Simulation summary

Task: estimate the PBEsol on HSE06 geometries result for an oxygen vacancy (VO) in orthorhombic HfO₂ [No. 29] (charge +1, spin 1/2, on the O site with 3 Hf at a mean 2.10 Å, about C1 symmetry, nucleus: Hf with 7 O at 2.04 to 2.26 Å, 6.47 Å from the atom with the most spin) (remark: the electron may be partly the host's own).
Answer: atomic spin population (Voronoi partitioning) 0.005 electrons

Q: What does r2SCAN+rVV10 give for a freestanding Hf₀.₅Zr₀.₅O₂ membrane with (101) faces and 5 cation layers, derived from the tetragonal P42/nmc polymorph (layered order with alternate Hf and Zr planes, 3.6 × 3.6 × 5.2 Å reference cell for indices, +1.5% biaxial lattice strain, no surface passivation) (remark: not checked against measurements; it may have no barrier to the lower form; only metastable)?
A: The mean cation–O bond length for 2-coordinate O on the positively polarized surface is 2.04 Å, the mean Bader charge of 2-coordinate oxygen at the positively polarised face is -1.29 e, the mean cation–O bond length for 3-coordinate O on the positively polarized surface is 2.16 Å, the mean Bader charge of 3-coordinate oxygen at the positively polarised face is -1.34 e, the mean cation–O bond length for 4-coordinate O on the positively polarized surface is 2.22 Å and the mean Bader charge of 4-coordinate oxygen at the positively polarised face is -1.34 e.

Q: What does r2SCAN+rVV10 give for wurtzite GaN with Sc on 41.7% of the cation sites ((0001) film at 0% biaxial strain, one quasi-random Ga28Sc20N48 cell) (remark: not checked against measurements)?
A: The k_t^2 is 13.9 %.

Q: What does DFT-r2SCAN give for a Zn atom (bonded to 4 O; 3.74 Å from the defect) at an O vacancy (charge 0; the missing O was bonded to 1 In and 2 Ga; nearest metals Ga at 1.4 Å, Ga at 1.5 Å, In at 2.3 Å, In at 3.3 Å and In at 3.7 Å) in a-InGaZnO₄ (cooling rate 270 K/ps) (remark: such values missed their lab check; a learned potential made the glass; includes a lasting rearrangement of the glass)?
A: The ⁶⁷Zn quadrupole coupling constant (C_Q) is 32.7 MHz and the electric field gradient asymmetry parameter is 0.50.

Q: What does DFT-HSE06 give for a substitutional yttrium dopant (YC) in cubic C [No. 227] (ground-state configuration in each charge state) (remark: the spin is unsure)?
A: The relaxation volume in charge state +1 with the Fermi level at the valence band maximum is 16.6 Å3, the defect relaxation volume in charge state +1 at E_F = E_CBM is 17.5 Å3, the lower bound over defect orientations of the formation energy change per unit tensile biaxial strain in the (001) plane, charge +1, Fermi level at VBM is -868 meV/%, the max. slope of formation energy vs. (001) biaxial tensile strain across orientational variants of the defect, q = +1, E_F = VBM is -853 meV/%, the strain derivative of the defect formation energy for uniaxial stress along [110] (tensile strain positive), charge state +1, E_F at the VBM, minimum over defect orientations is -579 meV/% and the upper limit over orientations of the formation energy vs. tensile strain slope, uniaxial stress along [110], charge +1, Fermi energy at the valence band edge is -280 meV/%.

Task: estimate the ωB97M-V//ωB97X-D3(BJ) result for the gas-phase dissociative ionization e⁻ + C6H5I → Ph⁺ + I + 2 e⁻ (parent molecule: iodobenzene).
Answer: thermochemical onset at 0 K 10.90 eV

Q: What does LAK on r2SCAN geometries give for a Ga atom (bonded to 4 O; 3.18 Å from the defect) at an O vacancy holding two H (charge 0; as two H on metals; the missing O was bonded to 3 In and 1 Zn; nearest metals Zn at 2.1 Å, In at 2.2 Å, In at 2.3 Å, In at 2.5 Å and Zn at 3.1 Å) in amorphous multicomponent oxide with In, Ga and Zn cations in a mole ratio of 4:2:3 (remark: such values missed their lab check; a learned potential made the glass; the sign means little, as η is near 1)?
A: The ⁷¹Ga QCC (C_Q) is -15.4 MHz.

Q: What does DD-r2SCAN give for a fluorine–vacancy defect pair (Fᵢ–V_Si) in zinc-blende Si₀.₅Ge₀.₅ (atomically ordered alloy, net magnetization 1 μB/cell (q = 0), 2 μB/cell (q = -1)) (remark: the same atoms are lower as another defect; the spin is unsure)?
A: The transition level ε(0/-1) measured from the VBM is 0.56 eV and the transition level ε(0/-1) measured down from the CBM is 0.54 eV.

Q: What does RPBE on rescaled r2SCAN geometries give for chlorine trapped by the silicon vacancy in orthorhombic NiSi [No. 62] (chlorine with 6 Ni in its first coordination shell) (remark: not checked against measurements; the small cell strains the interstitial, raising its energy)?
A: The vacancy trapping energy of interstitial chlorine neglecting zero-point energy (positive when trapping is favorable) is 3.44 eV and the Cl–vacancy binding energy (relative to interstitial Cl, positive for attraction, with r2SCAN ZPE correction) is 3.43 eV.

Task: estimate the rev-vdW-DF2 result for SiHOH(ads) → SiOH(ads) + H(ads) on the Mo(111) surface (remark: not checked against measurements).
Answer: reaction energy with each species adsorbed separately -0.24 eV

Q: What does r2SCAN+rVV10 give for a capacitor at V = 0 (film: wurtzite Al₀.₆₇Sc₀.₃₃N (0001), both electrodes: IrAl (001) with Al termination) (8 cation planes thick, ordered alloy with zigzag chains of the rarer cation, CsCl-type IrAl strained to fit the film, abrupt single-domain model, planes counted from the interface that the polarization points away from) (remark: not checked against measurements; the electrode is strained by up to 5.7%)?
A: The cation–anion polar displacement along the film normal in cation plane 1 is 0.57 Å, the cation–anion polar displacement along the film normal in cation plane 2 is 0.55 Å, the cation–anion polar displacement along the film normal in cation plane 3 is 0.54 Å, the cation–anion polar displacement along the film normal in cation plane 4 is 0.54 Å, the cation–anion polar displacement along the film normal in cation plane 5 is 0.54 Å and the cation–anion polar displacement along the film normal in cation plane 6 is 0.54 Å.

Task: estimate the DFT-PBEsol result for Zn on Ti's site in rock-salt TiN [Fm-3m] (remark: not checked against measurements).
Answer: V_rel 1.0 Å3, biaxial strain coefficient of the formation energy, (001) plane, tensile strain positive -29 meV/% and ∂E_form/∂ε for [100] uniaxial loading with free lateral relaxation, tensile strain positive -12 meV/%

Task: estimate the rev-vdW-DF2 result for OH/Si-terminated CoSi₂(111) with an O precoverage of 10.8 nm⁻² (surface cell area 1.12 nm²) (remark: the surface itself rearranges; the layer rearranges into a lower form than its reference; an adsorbed state may be short-lived; the layer has a lower arrangement that the search missed; may include a further rebuilding of the surface).
Answer: q_Bader(ads) -0.77 e, work function change upon adsorption, ΔΦ 0.20 eV and upper end of the adsorbate's harmonic vibrational spectrum 3603 cm-1

Q: What does RPBE give for the coincidence interface of Ir(111) with Ti(0001) (matched at 16:13 surface cells, rotated by 13.9°, Ti strained by 2.7% and 2.7%) (remark: not checked against measurements; an idealized interface; the interface's composition is only metastable)?
A: The work of cleaving inside the Ir, leaving its interfacial layer attached is 2.74 J/m2.

Q: What does DD-r2SCAN give for an oxygen divacancy (VO–VO) in baddeleyite (ZrO₂) (ground-state configuration in each charge state) (remark: not checked against measurements)?
A: The relaxation volume in charge state -1 with the Fermi level at the valence band maximum is -0.2 Å3 and the defect relaxation volume in charge state -1 at E_F = E_CBM is -0.6 Å3.

Task: estimate the DFT-r2SCAN result for R3m InGaZnO₄ with 25% of the Ga atoms replaced by Zr (3.1×10²¹ cm⁻³) (Ga/Zn layer-ordered crystal, periodic neutral dopants, pristine r2SCAN cell, no SOC) (remark: not checked against measurements).
Answer: VBM energy of the doped crystal relative to the pristine VBM, after alignment at the host cores -0.141 eV, fraction of spectral weight preserved at the valence band edge 94 %, VBM weight on Zr 0.6 %, CBM shift upon doping, with host-core alignment 0.070 eV, remaining spectral weight at the bottom of the conduction band 91 % and CBM weight on Zr 1.7 %